DFT results

Formula, Space group, Case, Method, Remark, Result
O vacancy in monoclinic HfO₂(010) stack with TiN(001) electrodes and 7.5 extra O per nm², -, "distance to the outermost electrode plane 7.4 Å, interface 1, in HfO₂ (monoclinic), coordination 3 Hf, sheet density 9.4×10¹³ cm⁻²", DFT-r2SCAN, one site in one model, "charge state q(EF = EF,electrode) 2 e; number of electrons transferred from the defect to the electrode (Bader) 0.71; nearest Hf-Hf distance spanning the vacancy 3.62 angstrom"
gas-phase dissociative attachment (e + Rh(CO)₂(NO) → NO⁻ + Rh(CO)₂), -, -, ωB97M-V//ωB97X-D3(BJ), "not checked against measurements; unsure, as CCSD(T) disagrees", minimum energy thermochemically required for the reaction at 0 K 1.48 eV
HCN adsorbed on the Al/Rh termination of RhAl(110), -, -, r²SCAN+rVV10//rev-vdW-DF2, the same calculation in rev-vdW-DF2 missed its lab check, "E_ads (negative if bound) -1.56 eV; ΔE_form with CH₄, NH₃ and H₂ gases as the energy reference 2.02 eV"
rock-salt tin arsenide, "Fm3̄m, no. 225", "no grain boundaries, completely diffuse surface scattering, orientation average", r²SCAN + a Boltzmann size-effect model, not checked against measurements; its bulk resistivity comes from a calculation that missed its lab check; the phonons aren't converged, square-wire resistivity at 295 K and 5 nm linewidth 29.9 uOhm cm; square-wire resistivity at 295 K and 10 nm linewidth 19.3 uOhm cm; square-wire resistivity at 295 K and 20 nm linewidth 14.1 uOhm cm; square-wire resistivity at 295 K and 50 nm linewidth 11.2 uOhm cm